DFT results

r2SCAN+rVV10 gives a surface Ti atom (bonded to H and 8 Si, and to C of the adsorbate; level with the adsorbate-free surface's top heavy atom) beside intact adsorbed Ta(NtBu)(NEt2)3 on bare C54-TiSi2(001) (coverage 0.64 per nm²) (remark: the thin slab distorts; the surface is metastable, as it has a lower form; partly dissociated, with a bond stretched by over 18%; at best metastable, as a reacted form is lower; a bond of the surface opens) a bond distance R(Ti–H) of 2.15 Å, a shortest Ti–Si bond of 2.56 Å, a longest Ti-Si bond distance of 2.84 Å and a Ti(surface)-C(adsorbate) bond distance of 2.69 Å.